Simulation summary

[RPBE] a regular Si-O bond near the interface of SiO2 on 4H-SiC(11-20), 0.2 Å into the 4H-SiC from interface 1, total charge 0, reaction: Si-O + H2O → Si-OH + H-O (remark: one path at one site in one model; may include a change elsewhere in the stack; the products have a lower arrangement; not checked against measurements): reverse reaction barrier = 1.47 eV, ΔE = E_final − E_initial = 2.08 eV
[r2SCAN+rVV10] hydroxylated (0001) slab of hexagonal La2O3 bearing 10.0 OH per square nanometer of surface, reaction OH* + NH3 → NH2* + H2O (surface group's replacement), 1.20 nm² surface cell (remark: not checked against measurements; a higher saddle may lie on the way; a lower path may exist; the product isn't quite the equation's; the saddle covers only a later part of the step; the saddle covers only part of the step): reverse activation barrier measured from the adsorbed final state = 0.00 eV
[r2SCAN+rVV10] bare W(110), reaction F* + SiMe3* → SiMe3F (ligand's removal by a reducing agent's fragment; following SiMe3F → SiMe3* + F*; the grafted Si is bonded to three W of the surface), 1.13 nm² cell (remark: not checked against measurements; other bonds change too): reverse activation barrier measured from the adsorbed final state = 0.68 eV
[RPBE//r2SCAN+rVV10] Mo(110) with 8.0 F/nm² on the terrace, etch step *MoF5 + *F → MoF6(g) (the Mo is an adatom, and takes F from the terrace), 1.12 nm² surface cell (remark: not checked against measurements; a higher saddle may lie on the way; a lower path may exist; the product is barely a minimum; the saddle may be that of another motion): reverse reaction barrier with the products still adsorbed = 0.03 eV